Simulation summary

## tetragonal Sn₂Sr (space group I4₁/amd, tetragonal)
vdW-DF2 results
remark: without LO-TO splitting
highest Γ-point phonon frequency: 130 cm⁻¹

## rhombohedral MgSe₃Te₂Zn₄ (space group R3m, rhombohedral), ε_biax = -2% in the (0001) plane
DFT-r2SCAN results
remark: without LO-TO splitting
highest Γ-point phonon frequency: 324 cm⁻¹

## MgAl2Se4 (space group I422)
PET-OMat-S+D3(BJ) (machine-learned potential) results
remark: without LO-TO splitting
highest Γ-point phonon frequency: 416 cm⁻¹

## trigonal Mo₂S₈TaW (space group P3m1, trigonal)
rVV10 results
remark: without LO-TO splitting
highest Γ-point phonon frequency: 435 cm⁻¹